crystal	symmetry	case	experiment	functional	remark	result
AlN	F4̄3m	-2% uniaxial strain along [110]	unstrained AlN (P63mc): refractive index = 2.15 (at 413.3 nm)	G0W0+BSE	-	refractive index at 589 nm with excitons 2.193
Ti4CuAgAl6	C2/m	-	-	MACE-MPA-0 (machine-learned potential)	-	volume 16 Å³ per atom
Ti3Ru2Zn	P4/mmm	-	-	HSE06 hybrid DFT	-	volume 15 Å³ per atom
Co₃Si	P6₃/mmc	+3% biaxial strain in the (10-10) plane	-	r2SCAN meta-GGA	without LO-TO splitting	highest zone-center phonon 357 cm⁻¹